First-principles data

otherwise H-covered Si(001)-2×1, with its top layer of Ge, band of the wag of BH2 bonded to two Ge (one mode per cell) at the reacting site after the step B2H6(g) → BH3* + BH3(g) (at the two atoms of one dimer (bare Ge and bare Ge)), 2.4 nm² cell | rev-vdW-DF2 (remark: not checked against measurements; the product may have lower forms) | infrared intensity I⊥ (per cell, field perpendicular to the surface plane) 0.8 km/mol
clean TiN(100) surface, reaction C5H7O2* + H2 → Hacac + H* at a full inhibitor layer of acetylacetone (enol) (bound by Hacac → C5H7O2* + ½ H2; 3.4 per nm²), 1.78 nm² cell | r²SCAN+rVV10 (remark: this method missed its lab check on layers' densities and losses) | ΔE‡ (from the adsorbed state) 1.22 eV | TS energy relative to separated reactants 0.98 eV | reaction energy with the products still adsorbed, referenced to the separated reactants 0.97 eV | ΔE, separated reactants → separated products 2.23 eV | E_des of the gaseous product 1.26 eV
one Cs atom on free-standing monolayer 1H-WS2 with two neighbouring empty S columns | rev-vdW-DF2 on r²SCAN+rVV10 geometries (remark: not checked against measurements) | cross-layer diffusion barrier starting at the landing site 7.14 eV
a-InGaZnO4 cooled at a rate of 270 × 10¹² K/s, Zn atom (bonded to 3 O and 1 H; to 4 O without the defect; 1.97 Å from the defect) at an O vacancy holding one H (charge -1; as H on metal; the missing O was bonded to 1 In, 1 Ga and 2 Zn; nearest metals Ga at 1.9 Å, In at 2.2 Å, Zn at 2.2 Å, Zn at 2.7 Å and Zn at 3.6 Å) | r²SCAN (remark: such values missed their lab check; a learned potential made the glass; it may ionize in a larger cell; metals trap two of the electrons, and in HSE06 such forms are almost never as stable as charge +1) | ⁶⁷Zn C_Q -34.4 MHz | asymmetry parameter η of the electric field gradient tensor 0.56